DFT results

According to HSE06, CdCu2S4Si (space group Pc) has a computed band gap of 2.5 eV. Experimentally, CdCu2S4Si (wurtz-stannite, Pmn21) has a band gap of 2.45 eV (300 K, indirect).
According to r2SCAN, Ga4Ge3O24PbSb4 (space group Pmm2) has an energy of formation of -1.7 eV/atom.
According to r2SCAN with the coupling to phonons, HfNb5Ta2 (space group P4/mmm) has a Sommerfeld coefficient γ in r2SCAN of 86.11 mJ/(mol K²).
At the r2SCAN level, HgCl2 (space group Pnnm) shows an energy of formation of -0.8 eV/atom. In experiments on HgCl2 (Pnma), the formation enthalpy is -230.1 kJ/mol (298.15 K).
At the r2SCAN with the gap of G₀W₀@r2SCAN, with independent particles level, O4SiZr (space group I41/amd) (gap: G0W0) shows a highest principal long-wave refractive index of 1.88 and an energy of the single oscillator that stands for its dispersion of 12.3 eV.
At the r2SCAN+rVV10 level, the (010) (NO)F·3HF surface (space group Cc) shows a surface energy of 0.2 J/m2.
According to r2SCAN, MgHf3CN3 (space group Pm-3m) has a contrast of the reflectance between polarisations at 633 nm of 0 points, a mean ε2 of the transitions between bands from 800 to 2500 nm of 5.3, a mean absorption of a small sphere in water from 700 to 1350 nm of 22.9 μm² per μm³ and a mean absorption of a small sphere in water from 400 to 700 nm of 12.0 μm² per μm³.
At the PBE0 level, F5LuZn (space group C2/c) shows a net moment of 0.0 μB/atom.
According to r2SCAN, BBe5Co3 (space group P-62m) has an energy of formation of -0.2 eV/atom.
At the r2SCAN level, Ba2CdO6Ta (space group Fm-3m) shows an energy above competing phases of 80 meV/atom and a states at Fermi level of 0.51 per eV per atom.
According to r2SCAN, Au2LiTl (space group Cmcm) has an energy of formation of -0.2 eV/atom.
According to r2SCAN, B8Hf3Mg (space group P6/mmm) has a density of 9.07 g/cm³, an energy above competing phases of 12 meV/atom, a cohesive energy of 6.70 eV/atom and a states at Fermi level of 0.09 per eV per atom.